Computed values

At the r2SCAN level, the (111) surface of thortveitite-type Mg2As2O7 (C2/m) (ending in O over O and Mg, from the bulk band edges) shows an ionisation energy of 7.82 eV.
At the r2SCAN level, rhombohedral Ba2SrWO6(01-12) surface (R-3) (terminated by 2 O over SrW, from the bulk band edges) shows an ionisation energy of 5.57 eV.
According to r2SCAN, the (010) surface of Ca2Bi2O5 (P-1) (ending in CaBi over BiO, from the bulk band edges) has an ionisation energy of 4.95 eV.
According to HSE06, orthorhombic SrCaMn2O6(110) surface (Pmc21) (terminated by O over half a layer of Mn and O, from the bulk band edges) has an ionisation energy of 6.81 eV.
At the r2SCAN level, antifluorite Li2Se(110) surface (Fm-3m) (terminated by half a layer of Li2Se over Li2Se, from the bulk band edges) shows an ionisation energy of 5.38 eV.
At the HSE06 level, trigonal RbK2TbV2O8(01-11) surface (P-3m1) (terminated by half a layer of Rb over KO, from the bulk band edges) (remark: 4f levels left out) shows an ionisation energy of 5.96 eV.
According to r2SCAN+rVV10, monoclinic BaGa2As2(100) surface (P21/c) (terminated by Ba over As, from the bulk band edges) has an ionisation energy of 2.81 eV.
At the HSE06 level, triclinic NaLiCO3(010) surface (P1) (terminated by Na over Na and O, from the bulk band edges) shows an ionisation energy of 5.79 eV.
According to HSE06, rhombohedral CdZnTeSe(01-18) surface (R3m) (terminated by half a layer of CdSe over ZnTe, from the bulk band edges) has an ionisation energy of 5.83 eV.
At the r2SCAN level, cubic MgZn7Se8(110) surface (F-43m) (terminated by Zn4Se4 over MgZn3Se4, from the bulk band edges) shows an ionisation energy of 6.10 eV.
At the r2SCAN level, tetragonal Bi2Cu2O2TeSe(102) surface (P4mm) (terminated by Cu over O and Se, from the bulk band edges) shows an ionisation energy of 4.35 eV.
At the r2SCAN+rVV10 level, tetragonal VTe4(101) surface (P4/mcc) (terminated by Te over Te and V, from the bulk band edges) shows an ionisation energy of 5.01 eV.